Computed values

Compound & Space group & Theory & Highest principal lattice thermal conductivity (LTC) at room temperature from an r2SCAN phonon BTE calculation [W/m·K] \\
\hline
BaZnO$_{2}$ & No. 152 & r²SCAN & 3.15 \\